Calculated properties

| crystal | space group | case | method | remark | result | measured |
|---|---|---|---|---|---|---|
| AlAs | - | (001) film, about 8 Å thick, with Ga for the outermost Al | PBE | - | theoretical band gap 0.00 eV | - |
| wurtzite gallium phosphide | P63mc | (11-20) facet, slab thickness = 9.6 Å | PBEsol | - | surface energy 0.78 J/m2 | GaP (F-43m): surface energy = 0.94 J/m² ((110) face, fracture energy, fracture experiments) |
| rhombohedral Au3AsS3 | R3c | Sb(As), site fraction 1/4 | PBEsol | - | substitution energy -0.41 eV | - |
| monoclinic LiScTe4 | P21/c | (001) facet, slab thickness = 13.9 Å | PBE | - | electron affinity 4.29 eV | - |
| Mg2CdZnO4 | R3m | (11-20) surface, 7.8 Å film | LAK | - | theoretical smallest direct gap 1.722 eV | - |
| zinc-blende ZnSe | - | (110) facet, slab thickness = 6.0 Å | PBEsol | - | mean distance to the nearest neighbour 2.396 Å; distance between the film's outermost nuclei 4.295 Å; shortest distance between two atoms 2.380 Å | - |
| tetragonal HZO (HfZrO4) | I41/a | - | RPBE | doubtful: it includes the strain energy of another functional's geometry | formation energy -3.26 eV/atom | - |
| tetragonal SnSi2 | I4/mmm | neutral V(Sn), 27 atoms per supercell | PBEsol | - | mean outward shift of the defect site's first shell of neighbours -0.070 Å; largest shift of a host atom 0.160 Å | - |
| orthorhombic iron(III) niobate (FeNbO4) | F222 | Co(Fe), site fraction 1/6 | PBEsol | - | lattice constant a 5.413 Å; lattice constant b 5.415 Å; lattice constant c 9.866 Å; mean distance from the doped site to its 6 nearest neighbours 2.008 Å; change in volume per atom -0.544 % | - |
| R8 germanium | - | - | LDA | - | density of states within about 0.2 eV of the Fermi level 0.151 states/eV per atom | - |
| Ge2SbAlTe5 | P3m1 | neutral F interstitial, 36-atom cell | vdW-DF-cx | doubtful: the moment doesn't fit the electron count, so bands are partly filled on this k-mesh | net spin moment of the cell 0.565 μB; largest spin moment on one atom 0.057 μB | - |
| H-lanthanum borate | - | (010) facet, slab thickness = 7.7 Å | PBE | - | mean distance to the nearest neighbour 1.572 Å; distance between the film's outermost nuclei 7.085 Å; shortest distance between two atoms 1.368 Å | - |